Al₃As₃N₈ (space group Pm) by PET-OMat-S (machine-learned potential) -> lowest optical phonon at the zone centre (negative if imaginary) 94.26 cm⁻¹